Computed values

We ran ωB97M-V/C-PCM//B3LYP-D4 on the aqueous cleavage of the Ge-O bond of GeF3-OSi(OH)3 (a cluster model of a silicate of Ge) by HF (3 further explicit waters, etchant at 1 mol/L, associative path) (remark: this method missed its lab check) and found that its free energy of the pre-reaction complex with respect to the isolated reactants at 25 °C is 27.5 kJ/mol, its free energy of intermediate 1 (adduct) at 25 °C with respect to the separated reactants is -4.7 kJ/mol, its Gibbs energy change from the separated reactants to transition state 2 (formation of the Ge–F bond accompanied by hydrogen transfer) at 25 °C is -3.3 kJ/mol, its second-intermediate free energy referenced to the free reactants (adduct, 25 °C) is -39.2 kJ/mol, its free energy of adduct intermediate IM3 with respect to the isolated reactants at 25 °C is -48.4 kJ/mol and its free energy of the fourth transition state (Ge–O bond breaking with hydrogen transfer) with respect to the isolated reactants at 25 °C is 1.5 kJ/mol.
When Si-Si bond cleavage in Si(SiH$_3$)$_2$(OH)-SiH$_3$ (a cluster model of silicon) by NH$_3$ in aqueous solution (3 extra explicit H2O, [etchant] = 1 M, associative pathway) is calculated with PBE0-D3(BJ)/SMD//B3LYP-D4 (remark: this method missed its lab check), the free energy of the pre-reaction complex with respect to the isolated reactants at 25 °C is 10.7 kJ/mol, the free energy of intermediate 1 (adduct) at 25 °C with respect to the separated reactants is 56.7 kJ/mol, the relative Gibbs energy ΔG of INT2 (bond cleaved, incoming group bound to the central atom, 25 °C, separated reactants as zero) is 105.8 kJ/mol, the ΔG(separated reactants → H-transfer TS3) at 25 °C is 103.4 kJ/mol and the free energy of the product complex with respect to the isolated reactants at 25 °C is -9.4 kJ/mol.
We ran r²SCAN-D4/SMD//B3LYP-D4 on the aqueous cleavage of the Si-O bond of Si(OH)3-OAs(OH)2 (a cluster model of arsenic-doped oxide) by HF2⁻ with NH4⁺ (3 additional explicit water molecules, 1 M preassociated etchant, associative pathway) (remark: this method missed its lab check) and found that its free energy of the pre-reaction complex with respect to the isolated reactants at 25 °C is 2.8 kJ/mol, its ΔG of TS1 for Si-F bond formation at 25 °C with respect to the separate reactants is 30.8 kJ/mol, its free energy of intermediate 1 (adduct) at 25 °C with respect to the separated reactants is 15.7 kJ/mol, its Gibbs free energy of the second transition state (H transfer) relative to the separated reactants at 25 °C is 24.7 kJ/mol, its second-intermediate free energy referenced to the free reactants (adduct, 25 °C) is 28.4 kJ/mol and its free energy of the product complex with respect to the isolated reactants at 25 °C is -12.1 kJ/mol.
We ran r²SCAN-D4/SMD//B3LYP-D4 on Mo–O bond cleavage in MoO$_2$(OH)-OMoO$_2$OH (MoO$_3$ cluster model) by HF$_2$⁻ and NH$_4$⁺ in aqueous solution (with 3 extra waters treated explicitly, 1 mol L⁻¹ preassembled etchant, metal first coordinates the incoming group) (remark: this method missed its lab check; includes the metal's uptake of water; the metal may hold too few waters; forms with a further bridge, which can be much lower, were left out) and found that its free energy of the pre-reaction complex with respect to the isolated reactants at 25 °C is -17.6 kJ/mol, its ΔG(INT) relative to isolated reactants (bond unbroken, new metal-bound group other than H₂O, T = 25 °C) is -40.4 kJ/mol and its free energy of the product complex with respect to the isolated reactants at 25 °C is -17.7 kJ/mol.